Computed values

With r²SCAN, we obtain for MgZn4SeTe4 (Imm2) (+2.4% uniaxial strain along [001]) a static relative permittivity of 9.9.
With PBEsol, we obtain for MgCdSSe (P3m1) (-1% biaxial strain in the (0001) plane) a mean atomic volume of 25.1 Å³/atom.
Calculations on V5Pb (Cmmm) with LDA yield an average DOS within approximately ±0.2 eV of the Fermi level of 0.947 states/eV per atom.
Calculations on SrAg₂GaIn (No. 44) with r²SCAN yield an electron-phonon coupling constant λ of 0.424 and a mean free path of electrons at 300 K of 8.887 nm.
Calculations on Pt₃Au₆ZnHg₂ (No. 35) (+2% biaxial strain in the (100) plane) with r²SCAN yield a first-shell Hg bond distance (max.) of 3.097 Å and a lattice strain Δd/d0 of the (100) planes of -2.985 %.
Calculations on RbAu₃Si (No. 160) (+1.5% biaxial strain in the (11-20) plane) with N12 yield a mean atomic volume of 23.4 Å³/atom.
With r²SCAN, we obtain for Hf₂GaN (No. 160) (at 2.5 GPa) an average DOS within approximately ±0.2 eV of the Fermi level of 0.316 states/eV per atom, a ⟨vF⟩ of 5.647 10⁵ m/s, a free-carrier plasma energy averaged over all directions of 4.427 eV, a Drude ħω_p (ab-plane component) of 4.871 eV, a bare c-axis plasma frequency ωp,c of 3.370 eV and a (ρλ)_avg over directions of 15.73 10⁻¹⁶ Ω m².
With LDA, we obtain for Na₂GeN₂ (No. 139) a minimum optical phonon frequency ω_min at the Γ point (imaginary modes negative) of 98.48 cm⁻¹.
Calculations on SrMg₂Ti₂O₇ (No. 44) (-1% uniaxial strain along [100]) with RS-DDH yield a calculated E_gap of 4.32 eV.
Calculations on Zr3SeS5 (R3) with rev-vdW-DF2 (remark: doubtful: it includes the strain energy of another functional's geometry) yield a formation energy from the elements of -1.65 eV/atom.
Calculations on TaNbRu₂ (No. 74) with PET-OMAD-S (machine-learned potential) yield a bulk modulus K of 246 GPa.
Calculations on Ag₂Sc₂S₃Se (No. 5) with PBEsol yield a minimum optical phonon frequency ω_min at the Γ point (imaginary modes negative) of 15.46 cm⁻¹, an ε∞ (isotropic average) of 7.162 and a n_avg (long-wavelength limit, mean over directions) of 2.676.